DFT-PBE predicts that Cd-site Li (LiCd) in Al2CdO4 (#141) (1/4 substitution) (remark: doubtful: the moment doesn't fit the electron count, so bands are partly filled on this k-mesh) has a net spin moment of the cell of 0.626 μB and a largest spin moment on one atom of 0.047 μB. DFT-PBEsol gives the (11-20) surface of GaAlPSb (P3m1) (6.1 Å film) an electron affinity of 4.68 eV. PBE+D3(BJ) predicts that InGaAl2O6 (R3) has a theoretical widest gap near the Fermi level of 2.892 eV and a theoretical gap between filled and empty levels of 2.892 eV. DFT-PBEsol gives Ga substituting for Si in Mg2GeSiN4 (P21) (1 in 4) a lattice constant a of 5.439 Å, a lattice constant b of 5.108 Å, a lattice constant c of 6.571 Å, a mean distance from the doped site to its 4 nearest neighbours of 1.922 Å and a change in volume per atom of 1.948 %. DFT (LDA) predicts that the (100) surface of ZrO2 (P42/nmc) (5.3 Å film) has an electron affinity of 2.42 eV. In the lab, ZrO2 (phase not stated) shows an electron affinity of 2.07 eV. DFT (LDA) predicts that CdCs2SeSO6 (#160) (remark: doubtful: it includes the strain energy of another functional's geometry) has an energy of formation of -1.65 eV/atom. DFT (LDA) gives the (0001) surface of Ti3Al (P63/mmc) (4.6 Å film) (remark: doubtful: it includes the strain energy of another functional's geometry) a surface energy of 2.12 J/m2. PET-OMat-S (machine-learned potential) predicts that the (110) face of full-Heusler SnNi2Mn (4.2 Å thick) has a surface energy of 1.25 J/m2. PBE+D3(BJ) predicts that the (010) surface of AgAu2 (Immm) (6.1 Å film) has a density of states within about 0.2 eV of the Fermi level of 0.282 states/eV per atom. RPBE gives beta-NiH a density of states within about 0.4 eV of the Fermi level of 0.554 states/eV per atom. DFT-PBEsol predicts that the (010) face of Al3P2As (#44) (17.6 Å thick) has an electron affinity of 4.62 eV. DFT-PBE gives the (001) face of B27 FeB (6.0 Å thick) a work function of 4.66 eV. Experimentally, FeB (Pnma) has a work function of 3.6 eV. r2SCAN+rVV10 predicts that a neutral Ge vacancy (VGe) in GeBi2Te4 (#160) (28-atom simulation cell) has a mean outward shift of the defect site's first shell of neighbours of -0.011 Å and a largest shift of a host atom of 0.272 Å. DFT-PBE predicts that SnRb2Br3Cl3 (#42) has a density of 3.401 g/cm³, a mean distance to the nearest neighbour of 2.826 Å, a lattice constant a of 10.70 Å, a lattice constant b of 10.76 Å, a lattice constant c of 10.78 Å and a mean distance from Cl to its nearest neighbour of 2.483 Å. DFT-PBE gives Zr-site Ta (TaZr) in TiZrSi4 (#22) (1/6 substitution) a density of states within about 0.4 eV of the Fermi level of 0.335 states/eV per atom. DFT-PBEsol predicts that the (11-20) face of delafossite CuYO2 (#166) (7.0 Å thick) has an electron affinity of 1.89 eV. DFT (r2SCAN) gives Nb3TaC2N2 (#6) (remark: doubtful: it includes the strain energy of another functional's geometry) an energy of formation of -0.85 eV/atom. MACE-MPA-0+D3(BJ) (machine-learned potential) gives the (100) face of anti-Ruddlesden–Popper Bi2Ca4O (11.8 Å thick) a surface energy of 0.96 J/m2. DFT-PBEsol predicts that a neutral Pb vacancy (VPb) in orthorhombic perovskite PbBaO3 (30-atom simulation cell) has a net spin moment of the cell of 4 μB and a largest spin moment on one atom of 0.469 μB. RPBE gives the (100) face of Zn2CdS3 (#119) (3.9 Å thick) a theoretical band gap of 2.65 eV. DFT (r2SCAN) predicts that the (010) face of GaIn4As2Sb3 (#8) (4.4 Å thick) has an ionization energy of 5.12 eV. PBE+D3(BJ) gives a two-dimensional (2D) nanosheet of AgP2BiSe6 (#148) (thickness 1 layer) (remark: doubtful) an ionization energy of 5.64 eV. DFT (LDA) gives the neutral H interstitial (H_i) in Mn2BaSb2 (#139) (vs. pure elements, 25 atoms/cell) (remark: doubtful: it includes the strain energy of another functional's geometry) a defect formation energy of -0.08 eV. DFT-PBEsol gives a neutral Th antisite on the Co site (ThCo) in CoThSi3 (#107) (vs. pure elements, 25 atoms/cell) a defect formation energy of 7.41 eV. DFT (LDA) predicts that AlGaIn2As2N2 (#6) has a density of states within about 0.4 eV of the Fermi level of 0.091 states/eV per atom and an energy of mixing from In2GaAlN4 and In2GaAlAs4 in the Pm structure of 149.0 meV/atom. DFT (r2SCAN) predicts that the (100) face of NiIrSi2 (#31) (5.2 Å thick) (remark: doubtful: it includes the strain energy of another functional's geometry) has a surface energy of 2.08 J/m2. SevenNet-l3i5 (machine-learned potential) gives CdZn3O4 (#215) a transverse speed of sound in a polycrystal of 2.304 km/s and an elastic Debye temperature of 325.8 K. PBE+D3(BJ) gives a sheet of Sb2S3 (R-3m) (2 layers) an ionization energy of 5.59 eV. MACE-MPA-0+D3(BJ) (machine-learned potential) predicts that Cu2BaO2 (#141) has an energy of formation of -1.41 eV/atom. hybrid DFT (HSE06) gives the (11-20) face of Al2MgN2 (#166) (6.1 Å thick) an electron affinity of 2.78 eV. DFT (r2SCAN) gives the (010) face of SnSi2 (#44) (hydrogen-terminated film, 18.6 Å thick) (remark: doubtful: it includes the strain energy of another functional's geometry) a surface energy relative to the bulk and H2 molecules of 0.316 J/m². mBJ gives Sn4Sr2PbBaO12 (#139) a mean electron mass of 0.26 m_e.